Simulation summary

GaAl3As2PSb (space group No. 6), (001) biaxial strain, ε = -0.5% | M11 | theoretical lowest direct bandgap: 4.994 eV
NbPt (space group No. 123) | r2SCAN | unit-cell edge length a: 2.803 Å | c-axis lattice parameter: 4.111 Å | mass density: 14.81 g cm⁻³ | average distance from each atom to its closest neighbor: 2.803 Å
Sr3STe2 (space group No. 139) | PBEsol | Debye temperature from elastic constants: 237.7 K
Cu2AlBSe4 (space group No. 82), uniaxial [001] strain of -3% | HSEsol | theoretical lowest direct bandgap: 2.375 eV | elastic strain energy: 3.623 meV/atom | stress along the uniaxial loading direction (positive for tension): -1.967 GPa
BaMgLa2O5 (space group No. 71) | PBEsol (remark: without LO-TO splitting) | top zone-centre optical mode: 714 cm^-1
L10 FePt (space group P4/mmm), at 3 GPa | MACE-MPA-0 (machine-learned potential) (remark: without LO-TO splitting) | top zone-centre optical mode: 202 cm^-1
RbCdInCl6 (space group No. 149) | SevenNet-l3i5 (machine-learned potential) (remark: without LO-TO splitting) | top zone-centre optical mode: 245 cm^-1
GeSi3C3Sn (space group No. 25) | rVV10 (remark: without LO-TO splitting) | top zone-centre optical mode: 812 cm^-1
HfRh2Ni (space group No. 123) | r2SCAN+rVV10 | volume per atom: 14 Å3/atom
Nb2TaMo2 (space group No. 139) | PBEsol | volume per atom: 17 Å3/atom
Cu3VS2Te2 (space group No. 35) | LDA+U | hole effective mass (harmonic mean over directions): 0.436 m_e
Sc2SbTe (space group No. 123) | r2SCAN | mass density: 5.543 g cm⁻³ | average distance from each atom to its closest neighbor: 2.938 Å | unit-cell edge length a: 4.159 Å | c-axis lattice parameter: 5.875 Å | Sc-site bond length averaged over the 6 nearest neighbours: 2.940 Å
MgY2HfO6 (space group No. 148) | MACE-MPA-0 (machine-learned potential) (remark: without LO-TO splitting) | top zone-centre optical mode: 654 cm^-1
Ca3SnPb2Te6 (space group No. 12) | r2SCAN | electron band mass: 0.15 m_e
VCrPt4 (space group No. 47) | v2-sregTM | magnetic moment per atom: 0.3 μB per atom
SrMgTe2 (space group R-3m) | r2SCAN | heat of formation: -1.5 eV per atom